Computed values

UPd5Al2 in I4/mmm | DFT (r2SCAN) | plasma energy ħω_p 3.38 eV | Fermi-surface rms average of vF 3.28 ×10⁵ m/s | ρ0 × λ 19.3 ×10⁻¹⁶ Ω m² | ħω_p,min 2.60 eV | ħω_p (max) 3.72 eV | resistivity–mean free path product along the best axis 15.5 ×10⁻¹⁶ Ω m²
monoclinic Ag6TeS2 in C2/m | r²SCAN+rVV10 | real relative permittivity (n² − k²) at 633 nm 8.4 | ε2 at 633 nm 8.4
orthorhombic CuSr2Si3 in Fmmm | DFT (r2SCAN) | shear modulus μ 54.0 GPa | Young's modulus 128 GPa | Poisson's ratio 0.18 | density 3.96 g/cm^3 | hydrostatic bulk modulus 65.0 GPa | universal anisotropy 0.40
AuScS2 in C2/m | DFT (r2SCAN) | me* (DOS) 0.77 m_e | Nc at room temperature 1.7e+19 cm^-3 | energy offset of the second conduction band from the first 0.99 eV | hole effective mass 0.65 m_e | hole DOS effective mass 1.5 m_e | effective DOS Nv (T = 300 K) 4.5e+19 cm^-3